- Ba2CdZnO2Te2 (P3m1, no. 156): r2SCAN+rVV10 calculated least direct gap 2.22 eV, calculated band gap with spin-orbit coupling 1.96 eV
- Sr3HfV2O9 (C2, no. 5): hybrid DFT (HSE06) calculated least direct gap 2.32 eV, calculated band gap with spin-orbit coupling 2.22 eV
- Ca3GaN3 (Cmce, no. 64): hybrid DFT (HSE06) calculated least direct gap 3.36 eV, calculated band gap with spin-orbit coupling 3.34 eV
- Rb2PaCl4F2 (C2/m): r2SCAN+rVV10 calculated least direct gap 1.25 eV, calculated band gap with spin-orbit coupling 1.02 eV
- Ba2SnSe3F2 (Pnma): hybrid DFT (HSE06) calculated least direct gap 2.78 eV, calculated band gap with spin-orbit coupling 2.63 eV, calculated least direct gap with spin-orbit coupling 2.63 eV [expt.: Ba2SnSe3F2 (orthorhombic): band gap = 2.49 eV]
- In3AsP2 (Cc, no. 9): hybrid DFT (HSE06) calculated least direct gap 1.07 eV, calculated band gap with spin-orbit coupling 1.01 eV
- Rb3Li2VF9 (C2/m, no. 12): hybrid DFT (HSE06) calculated least direct gap 3.35 eV
- SrSbSe2F (P4/nmm, no. 129): hybrid DFT (HSE06) calculated least direct gap 0.14 eV, calculated band gap with spin-orbit coupling 0.00 eV
- C3H6Br2Cu2N6 (P2_1/m, no. 11): hybrid DFT (HSE06) calculated least direct gap 4.07 eV, calculated band gap with spin-orbit coupling 4.06 eV
- C15H8ClNO2 (P-1, no. 2): hybrid DFT (HSE06) calculated least direct gap 3.28 eV, calculated band gap with spin-orbit coupling 3.25 eV
- LiCuF4 (P21/c): DFT (r2SCAN) calculated least direct gap 1.23 eV
- Ba2OSe (P4/nmm, no. 129): hybrid DFT (HSE06) calculated least direct gap 3.03 eV, calculated band gap with spin-orbit coupling 2.97 eV
- K2ZnCoF6 (P4/mmm, no. 123): r2SCAN+U calculated least direct gap 3.93 eV
- zinc-blende beryllium selenide: GW (G₀W₀@r2SCAN) calculated least direct gap 6.06 eV, quasiparticle weight at valence top 0.81, quasiparticle weight at conduction bottom 0.83, calculated band gap with spin-orbit coupling 4.14 eV, calculated least direct gap with spin-orbit coupling 5.92 eV [expt.: smallest direct gap = 5.5 eV (zincblende, direct gap at zone centre), band gap = 4.2 eV]
- Rb3Mn2Cl9 (C2/c, no. 15): r2SCAN+U+rVV10 calculated least direct gap 0.65 eV
- Ba4Sn3O10 (I4/mmm): hybrid DFT (HSE06) calculated least direct gap 3.42 eV, calculated band gap with spin-orbit coupling 3.13 eV, calculated least direct gap with spin-orbit coupling 3.36 eV